First-principles data

Ca4 O10 V3 (#139)
functional: r2SCAN
density of states within about 0.4 eV of the Fermi energy: 0.295 states/eV per atom
spin polarization near the Fermi level: 84.79 %
largest on-site spin moment: 1.006 μ_B

Pt5Ga3 (Pbam), -2% uniaxial strain along [001]
functional: r2SCAN
density of states within about 0.4 eV of the Fermi energy: 0.269 states/eV per atom
E_strained − E_unstrained: 2.424 meV atom⁻¹
uniaxial stress σ (positive in tension): -2.509 GPa

Al4 Pt2 V1 (#166)
functional: optB88-vdW
remark: not the ground state
density of states within about 0.4 eV of the Fermi energy: 0.493 states/eV per atom
largest on-site spin moment: 1.976 μ_B

Co1 Ni1 Si1 (#62), at 10 GPa
functional: r2SCAN
density of states within about 0.4 eV of the Fermi energy: 0.732 states/eV per atom

Sr3V2Se7 (I4/mmm), at 1.5 GPa
functional: BEEF-vdW
density of states within about 0.4 eV of the Fermi energy: 0.596 states/eV per atom
spin polarization near the Fermi level: 68.66 %
largest on-site spin moment: 1.221 μ_B

CoSn (P21/c), on the lattice of IrSn
functional: PBEsol
remark: doubtful: the average over energy may be far from the value at the Fermi level itself, and can even change the other way
density of states within about 0.4 eV of the Fermi energy: 0.836 states/eV per atom

Cu7 Ru1 (#225)
functional: BEEF-vdW
density of states within about 0.4 eV of the Fermi energy: 0.701 states/eV per atom

Ga5 Pd1 (#140), +6.75% shear strain between [110] and [001]
functional: LDA
density of states within about 0.4 eV of the Fermi energy: 0.280 states/eV per atom

Sc3HfAg4 (I4/mmm), I4/mmm order with 50% unlike pairs
functional: PBEsol
density of states within about 0.4 eV of the Fermi energy: 1.072 states/eV per atom
shear modulus (VRH average): 32.08 GPa
isotropic Young's modulus in the Voigt–Reuss–Hill (VRH) scheme: 86.96 GPa
highest Γ-point phonon frequency of the simulation cell: 221.3 cm^-1
energy per atom referenced to the P4/mmm atomic arrangement: 5.892 meV atom⁻¹
Poisson's ratio (Hill): 0.355

Cd1 Mg1 Te2 (#164)
functional: r2SCAN+SOC
density of states within about 0.4 eV of the Fermi energy: 0.115 states/eV per atom

Cu1 Nb1 Pd6 (#65), P4/mmm order
functional: r2SCAN
density of states within about 0.4 eV of the Fermi energy: 0.721 states/eV per atom

Cr3AgSe8 (C2/m)
functional: PBEsol
density of states within about 0.4 eV of the Fermi energy: 0.420 states/eV per atom
spin polarization near the Fermi level: 36.95 %